DFT results

Compound & Case & Functional & Remark & O K-edge energy at the first inflection point (full core hole) [eV] & Position of the first O K-edge XANES peak (full core hole) [eV] & Position of the oxygen K-edge absorption maximum in the full core-hole (FCH) approximation [eV] \\
\hline
cubic BaMoO3 & element: O, hole: whole & r²SCAN, with a whole hole & may be 1 to 2 eV off in a magnet with no gap & 530.0 & 530.6 & 535.5 \\